Simulation summary

compound, symmetry, functional, result
Ir2Pt6BeSi3, R3m, r2SCAN meta-GGA, volume 14.7 Å³/atom
Ca3Mg2Al4Si4P2, P-3m1, r2SCAN meta-GGA, bulk modulus 65 GPa
Bi5Ir2O12, C2/m, r2SCAN meta-GGA, formation energy -1.12 eV/atom
TlTaO3F2, Cc, HSE06 hybrid DFT, net magnetic moment 0.00 μB/atom